Computed values

Al<sub>8</sub>Mn<sub>4</sub>Ta (I4/mmm, no. 139) / DFT-PBE / DOS within ~0.4 eV of E<sub>F</sub> 0.724 states/eV per atom
Ni3GeO4 (Cm), +1% uniaxial strain along [001] / rev-vdW-DF2 / lattice constant a 4.220 angstrom / lattice parameter b 4.152 angstrom / c-axis lattice parameter 9.255 angstrom / density 6.578 g/cm^3 / mean NN distance 1.997 angstrom / shortest O nearest-neighbour distance 1.967 angstrom
Cd<sub>3</sub>Pb<sub>2</sub>Se<sub>4</sub>Te (Cm, no. 8) / DFT-PBE / ΔH<sub>f</sub> -0.47 eV per atom
titanium dioxide (P3<sub>2</sub>21, no. 154), biaxially strained by +1.5% in the (0001) plane, cell otherwise fixed / DFT-PBEsol / mean NN distance 1.820 angstrom / shortest Ti nearest-neighbour distance 1.820 angstrom / longest Ti–X distance (X = first-shell neighbor) 1.820 angstrom
CSnZr<sub>2</sub> MAX phase (P6<sub>3</sub>/mmc, no. 194), +0.8% [11-20] uniaxial strain / DFT-PBE / theoretical band gap 0.00 eV
Ca2BiTaO6 (Pmm2) / DFT-PBE / lowest optical phonon frequency at Γ (imaginary shown as negative) -134.7 cm-1 / average electronic part of the relative permittivity 4.216 / n<sub>avg</sub> (long-wavelength limit, mean over directions) 2.053
Ca<sub>2</sub>HgSb (Fm-3m, no. 225) / PET-OMat-S (machine-learned potential) / ΔH<sub>f</sub> -0.73 eV per atom
Br<sub>2</sub>HfN<sub>2</sub>Zr, sheet / DFT-HSE06 / theoretical band gap 2.81 eV